Simulation summary

crystal & symmetry & theory & remark & result \\
\hline
Ti$_{8}$Co$_{3}$Cu & C222, no. 21 & PET-OMat-S (machine-learned potential) & without LO-TO splitting & top optical phonon 292 cm-1 \\
demicheleite-(Br) (BiSBr) & - & AM05 & doubtful & hole mass (harmonic mean over directions) 0.913 m_e \\